| compound | system | functional | shortest bond from adsorbate C to surface Rh [Å] | longest C-C bond length within the adsorbate [Å] |
|---|---|---|---|---|
| flake-C10 adsorbed on Rh(111) | flake-C10: two fused rings of six bare carbon atoms | rev-vdW-DF2 | 1.97 | 1.52 |